DFT results

* B2 OsAl, (100) slab, Os termination above Al and, on the other side, Al termination above Os: r2SCAN meta-GGA mean surface energy 2.92 J/m², mean tensile surface stress averaged over directions -0.3 N/m
* monoclinic KSb (P21/c), Sn_Sb, atomic position 4e: 0.32, 0.17, 0.62: DD-RSH-CAM transition level above valence band (+1/0) 0.15 eV, transition level below conduction band (+1/0) 1.33 eV, transition level above valence band (0/-1) 1.03 eV, transition level below conduction band (0/-1) 0.45 eV
* orthorhombic YWN2 (Pnma), (112) slab, N termination above N and YW: r2SCAN meta-GGA tensile surface stress averaged over directions 1.3 N/m
* monoclinic Ti4CN3 (P2/c), (121) slab, Ti4CN3 termination above Ti4CN3: r2SCAN meta-GGA outer atoms move out from slab middle (Ti) -0.11 Å, outer atoms move out from slab middle (N) 0.02 Å, outer atoms move out from slab middle (C) 0.07 Å
* monoclinic AgGeSbO5 (C2/c), W_Sb: HSE06 hybrid DFT transition level above valence band (+1/0) 2.06 eV, transition level below conduction band (+1/0) 0.04 eV
* monoclinic CaAg2IrF8 (P2/m), (010) slab, half a layer of CaF2 termination above Ag: r2SCAN meta-GGA outer atoms move out from slab middle (Ca) -0.30 Å, outer atoms move out from slab middle (F) -0.07 Å
* ScWN3 (P21/m), interstitial H: DD-RSH-CAM (remark: further charges may be stable) transition level above valence band (+1/-1) 2.84 eV, transition level below conduction band (+1/-1) 0.06 eV
* KNaSmTaO5 (P4/nmm), Mg on Na's site: r2SCAN with HSE06 band edges unpaired electrons (charge +1) 0.00, unpaired electrons (charge 0) 1, unpaired electrons (charge -1) 0.00